First-principles data

crystal & symmetry & case & method & remark & result \\
\hline
Hg2F & P-3m1 & - & GGA-PBEsol & - & density of states N(E) averaged over approximately E$_F$ ± 0.2 eV 0.249 states/eV per atom; mean Fermi velocity ⟨v$_F$⟩ 10.08 10⁵ m/s \\
SnGeSi & Imm2 & +3% uniaxial strain along [100] & AM05 & doubtful & density of states N(E) averaged over approximately E$_F$ ± 0.2 eV 0.059 states/eV per atom \\
BaPbNb$_2$O$_6$ & P4/mmm, #123 & - & WC & - & density of states N(E) averaged over approximately E$_F$ ± 0.2 eV 0.295 states/eV per atom \\
FePtNi & P3m1, #156 & +2% biaxial strain in (0001), no Poisson relaxation & GGA-PBEsol & - & density of states N(E) averaged over approximately E$_F$ ± 0.2 eV 0.909 states/eV per atom; mean Fermi velocity ⟨v$_F$⟩ 3.868 10⁵ m/s; spin polarization near the Fermi level -58.98 %; highest spin moment of any atom 2.867 μ_B; strain-induced change in total energy 15.42 meV per atom; ⟨σ$_∥$⟩ (tension positive) 10.09 GPa \\
Mg$_2$Sn$_2$As$_3$ & R3m, #160 & -3% biaxial strain in (10$\bar{1}$0), no Poisson relaxation & GGA-PBEsol & - & density of states N(E) averaged over approximately E$_F$ ± 0.2 eV 0.306 states/eV per atom \\
WSiC2 & P63mc & -3% biaxial strain in the (11-20) plane & GGA-PBE & - & density of states N(E) averaged over approximately E$_F$ ± 0.2 eV 0.440 states/eV per atom \\
Au & - & - & PW91 & - & density of states N(E) averaged over approximately E$_F$ ± 0.2 eV 0.292 states/eV per atom; mean Fermi velocity ⟨v$_F$⟩ 13.31 10⁵ m/s \\
Mo2Cr2CN3 & P3m1 & +0.5% biaxial strain in the (10-10) plane & GGA-PBE & doubtful & density of states N(E) averaged over approximately E$_F$ ± 0.2 eV 0.490 states/eV per atom; strain-induced change in total energy 1.069 meV per atom; ⟨σ$_∥$⟩ (tension positive) 3.815 GPa \\